DFT-r2SCAN run on tetragonal Ba₂PbSnO₆ in P4/mmm, +0.5% biaxial strain in the (001) plane finished: mean atomic volume = 15.1 Å³/atom